Calculated properties

## hydrogen transfer to the surface ((CH₃)₃CNH₂* → (CH₃)₃CNH* + H*) on Al-terminated Al₃Ta(110) with an initial Al adatom density of 17.2 nm⁻², supercell area of 1.4 nm²
harmonic transition-state theory on rev-vdW-DF2 results
remark: this method missed its lab check on clean surfaces' barriers
log10 k_fwd (s⁻¹) at 200 °C: 3.3
log10 k_fwd (s⁻¹) at 300 °C: 5.1
log10 k_fwd (s⁻¹) at 400 °C: 6.3
log₁₀(k_−1/s⁻¹), reverse step, per site with θ = 1 for each reacting adsorbate, T = 300 °C: 0.5
log10 of the reaction probability per gas-surface collision at 300 °C: -4.1

## Ir(MeCp)(cod) adsorbed on Ir(111) precovered with 7.4 O per nm², 1.61 nm² cell, cod: 1,5-cyclooctadiene
r2SCAN+rVV10//rev-vdW-DF2 results
remark: the same calculation in rev-vdW-DF2 missed its lab check on clean surfaces; includes a transfer of charge that depends on the cell, and is probably overstated; it binds differently on the clean surface
coverage-induced change in adsorption energy from the clean surface (positive if weaker): 0.14 eV

## In-Ga-O in the amorphous phase (In:Ga at. ratio 3:1), Ga atom (bonded to 5 O at 1.82 to 2.12 Å), undefected host, quenched structure no. 7
LAK on r2SCAN geometries results
remark: such values missed their lab check; a learned potential made the glass
⁷¹Ga NMR quadrupolar coupling parameter C_Q: 21.6 MHz

## the gas-phase dissociation Co(CO)2(NO)(PMe3) → Co(CO)(NO)(PMe3) + CO
B2GP-PLYP-D3(BJ)//ωB97X-D3(BJ) results
remark: not checked against measurements
bond dissociation energy D_0: 1.69 eV